otherwise hydrogen-terminated Si(001) 2x1 surface, reaction SiHCl* → Si* + HCl(g) (elimination from an adsorbed fragment; the group's Cl leaves with one of its own H atoms) bridging the two atoms of one dimer (Si and Si), 2.36 nm² simulation cell
functional: HSE06-D3(BJ)//r2SCAN+rVV10 with a CCSD(T) cluster correction
remark: not checked against measurements
Ea: 2.76 eV
Eb,rev referenced to the adsorbed products: 0.48 eV

methylated amorphous SiO2 (a model of SiOCH), with 2.8 Si-CH3 and 1.4 OH per nm², reaction O-H* + Mo(C6H6)2 → O-Mo(C6H6)(C6H6·H)*, 1.45 nm² cell
functional: r2SCAN+rVV10
remark: this method missed its lab check on barriers; a lower path may exist; one patch of a glass that a learned potential made; the slab may have a lower form
Ea from the adsorbed state: 1.46 eV